| Formula | Space group | Case | Functional | Remark | Result |
|---|---|---|---|---|---|
| SnS2 monolayer on a polar single-layer CuBiP2S6 substrate | - | √3×√3 overlayer rotated by 30° on a 1×1 polar layer strained to match it, the polar layer's out-of-plane polarization pointing into SnS2, which sits on the side holding the Cu | optB86b-vdW | not checked against measurements | interlayer spacing d (between the facing atomic planes) 3.030 Å; electrostatic potential difference (top vacuum minus bottom vacuum) 0.228 V |
| AsH3 adsorbed on bare Si0.5Ge0.5(100), with buckled dimers (p(2×2)) | - | coverage 0.82 per nm², intact | HSE06-D3//r2SCAN+rVV10 | the same calculation in r2SCAN+rVV10 missed its lab check; one random arrangement of the alloy; at best metastable, as a reacted form is lower in r2SCAN+rVV10 | adsorbate binding energy E_b (more negative = stronger binding) -1.15 eV |
| amorphous multicomponent oxide with In, Ga and Zn cations in a mole ratio of 1:3:2 | - | O atom (bonded to 2 Ga and 2 Zn; 3.13 Å from the defect) at interstitial H (charge -1; as a hydroxyl; nearest metals Zn at 2.4 Å, Ga at 2.4 Å, In at 2.7 Å, Zn at 2.8 Å and Zn at 2.8 Å) | HSE06 on r2SCAN geometries | such values missed their lab check; a learned potential made the glass; metals trap two of the electrons, and in HSE06 such forms are almost never as stable as charge +1 | ¹⁷O quadrupolar coupling constant C_Q -3.27 MHz |
| amorphous In-Ga-O with In:Ga = 1:5 | - | O atom (bonded to 3 Ga; 2.44 Å from the defect) at interstitial H (charge -1; as a hydroxyl; nearest metals Ga at 2.4 Å, Ga at 2.5 Å, In at 2.6 Å, Ga at 3.0 Å and Ga at 3.1 Å) | r²SCAN | such values missed their lab check; a learned potential made the glass; metals trap two of the electrons, and in HSE06 such forms are almost never as stable as charge +1 | ¹⁷O quadrupolar coupling constant C_Q 6.27 MHz; electric field gradient asymmetry parameter 0.31 |
| titanium disilicide (TiSi2) | Cmcm, no. 63 | diffusion of interstitial tantalum, b > c > a | r²SCAN | not checked against measurements | migration barrier within the (010) plane 1.90 eV; 3D migration barrier 3.29 eV; highest saddle-point energy along the Ta diffusion path relative to bulk Ta 6.61 eV; true interstitial energy above the ground-state configuration on a host lattice site 0.70 eV; migration barrier for purely interstitial diffusion, without occupying a host lattice site 1.20 eV |
| reaction Al(CH2CHCH2)(N(CH3)2)2* → Al(CH2CHCH2)(N(CH3)2)* + N(CH3)2* on Al-terminated Ni2Al3(10-11) | - | - | harmonic transition-state theory on r2SCAN+rVV10//rev-vdW-DF2 | the same calculation in rev-vdW-DF2 missed its lab check on barriers | log10 of the rate constant of the forward reaction in s⁻¹ at 200 °C 5.9; log10 of the rate constant of the forward reaction in s⁻¹ at 300 °C 7.1; log10 of the rate constant of the forward reaction in s⁻¹ at 400 °C 8.0; log10 k_b (s⁻¹ per site, unit coverages) at 300 °C 1.1; log10 γ at 300 °C, γ = reaction probability per gas-surface collision 0.0 |
| amorphous InGaZnO4 surface carrying 6.9 × 10¹⁴ OH/cm² | - | band of the Ga-O stretch of OH bonded to Ga (the lower in wavenumber of 2 such; one mode per cell) at the reacting site before the step O-H* + O-AlCl2* → (O)2AlCl* + HCl (earlier: AlCl3 monomer binds at O-H and loses Cl as HCl), 1.2 nm² per periodic cell | GGA-PBEsol | not checked against measurements; one small patch, and a learned potential made the glass; other bonds also changed, which the equation doesn't show | surface-normal component of the infrared intensity per cell 4.7 km/mol |
| bare α-Al2O3(0001) | - | ligand transfer O* + Hacnac → O-H* + acnac* (acnac = 4-iminopent-2-en-2-olate), which hands acnac to a top Al atom (originally bonded to 3 O), 1.37 nm² cell | r2SCAN+rVV10 | - | QTAIM charge of the reacting Al atom in the transition state 2.58 e; QTAIM charge of the reacting H atom in the transition state 0.55 e; QTAIM charge of the reacting N atom in the transition state -1.35 e |